First-principles data

1. Pb3HfZrTiO9 (P3m1): PBE+U mixing enthalpy with respect to P3m1 Pb3Zr2TiO9 and P3m1 Pb3Hf2TiO9 0.533 meV atom⁻¹